DFT results

We ran DFT (PBEsol) on a neutral Ta-on-W antisite (14-fold site) in HfTa5W6 (C2/m) (24-atom cell) and found that its average DOS within approximately ±0.4 eV of the Fermi level is 0.898 states/eV per atom. We ran DFT (PBEsol) on HfZrNb2N4 (P3m1) and found that its average DOS within approximately ±0.4 eV of the Fermi level is 0.291 states/eV per atom. When a neutral vacant C site (Va(C)) (site 2 of 2) in AlTaTi6C4 (P-6m2) (48 atoms per supercell) is calculated with DFT (PBEsol), the average DOS within approximately ±0.4 eV of the Fermi level is 0.512 states/eV per atom. When a neutral vacant Zr site (Va(Zr)) (site 3 of 5) in InZr4N (P2/m) (24 atoms per supercell) is calculated with DFT (PBEsol) (remark: doubtful: the average over energy may be far from the value at the Fermi level itself, and can even change the other way), the average DOS within approximately ±0.4 eV of the Fermi level is 0.785 states/eV per atom. We ran DFT (PBEsol) on Ni4Pd2PtFe (Pmmm) and found that its average DOS within approximately ±0.4 eV of the Fermi level is 1.209 states/eV per atom, its spin polarization P close to the Fermi level is -41.73 % and its maximum local spin moment is 3.006 μ_B. We ran DFT (PBEsol) on Fe2NbBa3O9 (P-3m1) (remark: doubtful: the average over energy may be far from the value at the Fermi level itself, and can even change the other way) and found that its average DOS within approximately ±0.4 eV of the Fermi level is 0.233 states/eV per atom and its spin polarization P close to the Fermi level is -46.40 %. We ran rVV10 on vanadium-site In (In(V)) in VHf2Te6 (P-1) (site fraction 1/4) and found that its average DOS within approximately ±0.4 eV of the Fermi level is 0.468 states/eV per atom, its spin polarization P close to the Fermi level is 38.49 %, its total spin moment per cell is 4.678 μ_B and its maximum local spin moment is 1.648 μ_B. When Si-site In (In(Si)) in Au2YSi2 (I4/mmm) (site fraction 1/10) is calculated with TM, the average DOS within approximately ±0.4 eV of the Fermi level is 0.266 states/eV per atom. When Ga2Y2Mg (P4/mbm) is calculated with r2SCAN meta-GGA, the average DOS within approximately ±0.4 eV of the Fermi level is 0.659 states/eV per atom. When NbVO4 (P-42_1m) is calculated with vdW-DF, the average DOS within approximately ±0.4 eV of the Fermi level is 0.397 states/eV per atom, the spin polarization P close to the Fermi level is 97.53 % and the maximum local spin moment is 1.719 μ_B. When As-site Sb (Sb(As)) (site 1 of 2) in B5N3As2 (Cm) (site fraction 1/6) is calculated with DFT (PBEsol), the average DOS within approximately ±0.4 eV of the Fermi level is 0.073 states/eV per atom. We ran TM on Pt substituting for Ir in Mg4IrZn (I4/mcm) (1 in 8) and found that its average DOS within approximately ±0.4 eV of the Fermi level is 0.405 states/eV per atom. We ran r2SCAN meta-GGA on InAu3Sb (P3m1) and found that its average DOS within approximately ±0.4 eV of the Fermi level is 0.308 states/eV per atom. When Cu-site Fe (Fe(Cu)) in CuZr5Sb3 (P6_3/mcm) (site fraction 1/4) is calculated with r2SCAN meta-GGA, the average DOS within approximately ±0.4 eV of the Fermi level is 0.580 states/eV per atom. We ran HSE06 hybrid DFT on Au substituting for V in ZnV2O4 (I41/amd) (1 in 8) (remark: not the ground state) and found that its average DOS within approximately ±0.4 eV of the Fermi level is 0.000 states/eV per atom, its total spin moment per cell is 12 μ_B and its maximum local spin moment is 1.657 μ_B. When Au10VNb (C2/m) is calculated with HSE06 hybrid DFT (remark: not the ground state), the average DOS within approximately ±0.4 eV of the Fermi level is 0.323 states/eV per atom, the spin polarization P close to the Fermi level is -10.09 % and the maximum local spin moment is 2.679 μ_B.